Calculated properties

La8CoNi2Rh (space group P2/m, #10) by r²SCAN → B 22.1 GPa
Pd4Pt (space group R-3m, #166) by r²SCAN (remark: metallic, and in good metals electrons carry most of the heat) → B/G ratio 3.40, speed of longitudinal sound waves 4.51 km/s, transverse sound velocity 2.07 km/s, average acoustic velocity 2.33 km/s, TD 282 K, κL,min 0.79 W/(m·K)
HfZr2Se6 (space group P-31m, #162) by r2SCAN+rVV10 → incompressibility 35 GPa
Rb2HgTeSe (space group P21/m) by r2SCAN+rVV10 → formation enthalpy -0.92 eV per atom